DFT results

non-crystalline HfO₂ with 6.7 surface OH groups per square nanometer, reaction SiMe2(nOct)(NMe2) → SiMe2(nOct)* + NMe2* (SiMe2(nOct)(NMe2) = (dimethylamino)dimethyl(octyl)silane), 2.39 nm² supercell, gas pressure 10 Pa by transition-state theory on r2SCAN+rVV10 (remark: this method missed its lab check on sticking probabilities; includes a rearrangement of the surface; one patch of a glass that a learned potential made; with estimated vibrations) → log10 of the prefactor of the reaction from the adsorbed state in s⁻¹ (250 °C) 10.1, log10 of the rate constant of the reaction from the adsorbed state in s⁻¹ (250 °C) -4.7
bare Cu(111), reaction [C4H9O3P]H* + HfI4 → [C4H9O3P]HfI3* + HI at a full inhibitor layer of butylphosphonic acid (bound by BuPO3H2 → PC4H10O3* + ½ H2; 5.4 per nm²), 1.48 nm² cell, gas at 10 Pa by transition-state theory on r2SCAN+rVV10 (remark: not checked against measurements; from a constrained structure, not a true saddle; with estimated vibrations) → log10 of the prefactor of the reaction from the adsorbed state in s⁻¹ (250 °C) 12.7, log10 of the rate constant of the reaction from the adsorbed state in s⁻¹ (250 °C) -23.4
bare tungsten(110), reaction SiH(NMe2)3 → SiH(NMe2)2* + NMe2* (SiH(NMe2)3 = tris(dimethylamino)silane) at a full inhibitor layer of butanethiol (bound by BuSH → C4H9S* + ½ H2; 6.1 per nm²), less one molecule per cell,, 1.48 nm² supercell, gas pressure 10 Pa by transition-state theory on r2SCAN+rVV10 (remark: not checked against measurements; from a constrained structure, not a true saddle; the inhibitors move aside, over an unknown barrier; the reference layer relaxed to a lower form; with estimated vibrations) → log10 of the prefactor of the reaction from the adsorbed state in s⁻¹ (250 °C) 10.3, log10 of the rate constant of the reaction from the adsorbed state in s⁻¹ (250 °C) -32.9